RbNaTl2Cl4 (P2/m) was studied in r²SCAN+rVV10, where its minimum sodium–chlorine bond distance d_min equals 2.92 Å, its minimum thallium–chlorine bond distance d_min equals 3.12 Å and its minimum rubidium–chlorine bond distance d_min equals 3.14 Å. BaEr2Te4 (Pnma) was studied in r²SCAN+rVV10, where its electron band mass equals 0.41 m0. Within r²SCAN+rVV10, Rb3AgNp2S6 (C2/m) is found to have a net magnetic moment μ of 0.00 μB per atom. Within r2SCAN meta-GGA, V2CoPd (P4/mmm) is found to have an atomic volume of 12.9 Å³ per atom. Within r2SCAN meta-GGA, Ag5PTe2S4 (Amm2) is found to have an optical dielectric constant (real part, 633 nm) of 7.9 and an imaginary part of the dielectric constant at a wavelength of 633 nm of 7.3. CaNp(PO4)2 (C2) was studied in r²SCAN+U, where its net magnetic moment μ equals 0.25 μB per atom. Rb2ThI5Cl (I4mm) was studied in r²SCAN+rVV10 shifted to the HSE06 gap, where its ordinary index no at 589 nm (E ⊥ c) equals 2.02 and its refractive index along the c axis at 589 nm equals 1.99. TlCuZrSe3 (Cmcm) was studied in r2SCAN meta-GGA, where its hole eff. mass (a direction) equals 0.23 m0, its c-axis hole effective mass equals 0.69 m0 and its b-axis hole effective mass equals 33 m0. RbInAs (C2/m) was studied in r²SCAN+rVV10, where its atomic volume equals 32.6 Å³ per atom. Within r2SCAN meta-GGA, Mn3GeC (I4/mcm) is found to have an electric field gradient Vzz at Ge of -8.05 ×10²¹ V/m², an EFG asymmetry (Ge) of 0.00, a modulus of the germanium nuclear quadrupole coupling e²Qq/h of 38.2 MHz, a highest Ge NQR frequency of 6.36 MHz, an electric field gradient Vzz at C of 0.63 ×10²¹ V/m² and an EFG asymmetry (C) of 0.00. Within r2SCAN meta-GGA, ordered ScIn0.25Al0.75 (Pmma) is found to have a PDOS(EF) of scandium 3d orbitals per eV per atom of Sc of 0.67, a PDOS(EF) of indium 5s orbitals per eV per atom of In of 0.011, a PDOS(EF) of indium 5p orbitals per eV per atom of In of 0.10 and a PDOS(EF) of aluminum 3p orbitals per eV per atom of Al of 0.16. Within r²SCAN+U+rVV10, K2Ni(CO3)2·4H2O (P21/c) is found to have a rigidity modulus of 10.8 GPa, an elastic modulus of 29.1 GPa, a Poisson coefficient of 0.35, a density of 2.43 g cm⁻³, a bulk modulus under hydrostatic loading of 26.4 GPa and a universal elastic anisotropy index of 2.2.